Computed values

* titanium tantalum silicide TiTaSi2 (No. 71): MACE-MPA-0 (machine-learned potential) bulk modulus K 165 GPa
* LiAg3TiSe2S2 (No. 35): PBEsol+U bulk modulus K 34 GPa
* vanadium carbide V4C3 (No. 12): PET-MAD-S 1.6 (machine-learned potential) bulk modulus K 225 GPa
* silver gallium germanide AgGaGe5 (No. 123): HSE06 bulk modulus K 69 GPa
* IrCoNi2Si2 (P4mm): PBEsol bulk modulus K 236 GPa
* niobium vanadium indium carbide NbVInC (No. 164): PBEsol bulk modulus K 160 GPa
* Ti2N2S (No. 139): HSE06 bulk modulus K 154 GPa
* MgCd2ZnSe4 (R3m): PBEsol bulk modulus K 53 GPa
* intermetallic WMoRu2 (No. 47): PBEsol bulk modulus K 318 GPa
* intermetallic ZrVMo (No. 156): PET-OMAD-S (machine-learned potential) bulk modulus K 150 GPa
* In4PAsSb2 (P-4m2): SevenNet-l3i5 (machine-learned potential) bulk modulus K 43 GPa
* cadmium mercury zinc telluride Cd2HgZn3Te6 (No. 156): MACE-MPA-0+D3(BJ) (machine-learned potential) bulk modulus K 45 GPa
* intermetallic TaMoW2 (No. 225): HISS bulk modulus K 299 GPa
* intermetallic Mg3Rh2Ni (No. 65): PBEsol bulk modulus K 118 GPa
* intermetallic ScZrCoZn (No. 99): PBEsol bulk modulus K 111 GPa
* Pd3Pt3GeSi2 (No. 174): SevenNet-0 (machine-learned potential) bulk modulus K 171 GPa
* intermetallic NbMo2Al (No. 40): PBEsol bulk modulus K 216 GPa
* NbPdGe (I4/mmm): PBEsol bulk modulus K 196 GPa
* intermetallic V5Pd (No. 65): MACE-MPA-0 (machine-learned potential) bulk modulus K 185 GPa
* manganese nitride Mn6N (No. 162): PBEsol bulk modulus K 313 GPa
* lead molybdenum fluoride PbMoF6 (No. 148): PBEsol bulk modulus K 5 GPa
* scandium hafnium bismuth antimonide Sc2Hf2BiSb (No. 107): PET-OMat-S (machine-learned potential) bulk modulus K 82 GPa
* intermetallic TiIrCo2 (No. 123): PBEsol bulk modulus K 268 GPa
* SrNiSeO6 (No. 149): HISS+SOC bulk modulus K 134 GPa
* antiperovskite Ba3SnO (Pm-3m): PBEsol bulk modulus K 42 GPa
* Zr3TiCo4Si4 (I4mm): PBEsol bulk modulus K 176 GPa
* sodium aluminum lead oxide NaAlPb2O6 (No. 146): MACE-MPA-0 (machine-learned potential) bulk modulus K 100 GPa
* intermetallic BaRhAu2 (No. 166): PBEsol bulk modulus K 67 GPa
* barium silver copper sulfide Ba2AgCuS4 (No. 123): PBEsol bulk modulus K 57 GPa
* HfSi2GeO8 (No. 65): PET-OMAD-S (machine-learned potential) bulk modulus K 253 GPa
* Hf2TiAlC4 (Pmmm): PBEsol bulk modulus K 231 GPa
* calcium magnesium tin oxide CaMgSn2O6 (No. 146): rigid-ion Morse (force field) bulk modulus K 138 GPa